Simulation summary

ion-pair dissociation of gaseous BH into B⁺ and H⁻ by electron impact by r2SCAN-D4//ωB97X-D3(BJ) (remark: not checked against measurements) => thermodynamic threshold energy at 0 K 11.37 eV
the gas-phase dissociative ionization e⁻ + OsH → Os⁺ + H + 2 e⁻ by CCSD(T)//ωB97X-D3(BJ) (remark: not checked against measurements) => thermodynamic threshold energy at 0 K 10.83 eV